Cu₁₈HgP₁₈Sr₁₇ [P3̄m1, trigonal], (202̄1) surface plane by DFT-r2SCAN → surface energy 0.97 J/m²